DFT results

1. I9Rb3Sn2 (P3m1): r²SCAN+rVV10 cell volume per atom 43.1 Å^3/atom
2. SrNiO3 (Pm-3m): r²SCAN+U cell volume per atom 11.2 Å^3/atom